Computed values

At the r2SCAN meta-GGA level, O vacancy with added H near the amorphous HfO2/amorphous Al2O3 interface (0.1 Å into the amorphous Al2O3 from interface 1) (remark: one site in one model; a nearby site is lower; a lower state of another sort isn't counted; not checked against measurements) shows an energy required to remove the H atom to a free neutral atom at fixed defect charge +1 of 3.76 eV.
At the HSE06 hybrid DFT level, O vacancy with added H near the amorphous Al2O3/amorphous In3GaZn2O8 interface (1.3 Å into the amorphous Al2O3 from interface 1) (remark: one site in one model; the defect moves or rebonds away from this site; a lower state of another sort isn't counted; a lower structure may be missing; the passivant doesn't stay bonded at the defect; includes a wider rearrangement of the stack; not checked against measurements) shows a dissociation energy for release of a free H atom, EF at midgap of a-In3GaZn2O8 of 4.42 eV and a dissociation energy for release of a free H atom, EF = E_CBM of a-In3GaZn2O8 of 3.29 eV.
At the HSE06 hybrid DFT level, H added to a Ga vacancy near the interface of amorphous HfO2 on amorphous InGaZnO4 (1.0 Å into the amorphous InGaZnO4 from interface 1) (remark: one site in one model; includes a wider rearrangement of the stack; an unsure charge correction; a broken-symmetry spin state; not checked against measurements) shows an energy required to remove the H atom to a free neutral atom at fixed defect charge +4 of 4.87 eV, an Eb(H) at EF = EV of a-InGaZnO4 (vs. free H atom, Eb > 0 means bound) of 4.87 eV and a dissociation energy for release of a free H atom, EF at midgap of a-InGaZnO4 of 4.78 eV.
At the HSE06 hybrid DFT level, O vacancy with added H near the amorphous La2O3/amorphous SiO2 interface (1.6 Å into the amorphous SiO2 from interface 1) (remark: one site in one model; the defect moves or rebonds away from this site; the passivant doesn't stay bonded at the defect; an unsure charge correction; its depth differs with its charge; not checked against measurements) shows an Eb(H) at EF = EV of a-La2O3 (vs. free H atom, Eb > 0 means bound) of 5.90 eV and a dissociation energy for release of a free H atom, EF at midgap of a-La2O3 of 3.54 eV.